DFT results

Within DFT (PBEsol), WTiO4 in No. 44 (+3.6% biaxial strain in the (001) plane) is found to have a first-shell W bond distance (max.) of 2.071 Å and a perpendicular strain ε_⊥ along the (001) normal of -7.251 %.
Within PBE+D3(BJ), WMo3S8 in No. 25 (-1.2% biaxial strain in the (010) plane) is found to have a first-shell W bond distance (max.) of 2.397 Å and a perpendicular strain ε_⊥ along the (010) normal of 0.420 %.
WMoSi4 in No. 3 (+0.5% biaxial strain in the (100) plane) was studied in DFT (PBEsol), where its first-shell W bond distance (max.) equals 2.664 Å and its perpendicular strain ε_⊥ along the (100) normal equals -0.244 %.